Task: estimate the GAM result for MgHg3SeTe3 [Pmm2].
Answer: atomic volume 36 Å3/atom